DFT-PBEsol gives a neutral In vacancy in InFeO3 (P63/mmc) (30-atom cell) (remark: doubtful) a density of states within about 0.4 eV of the Fermi level of 0.380 states/eV per atom, a spin polarisation near the Fermi level of -58.04 %, a net spin moment of the cell of 19.63 μB and a largest spin moment on one atom of 2.730 μB.

PBE+D3(BJ) gives a neutral Sn monovacancy (VSn) in ordered Sn0.125Ge0.625Si0.25 (P3m1, #156) (pure-element reservoirs, 32-atom supercell) (remark: doubtful: it includes the strain energy of another functional's geometry) a formation energy of 1.19 eV.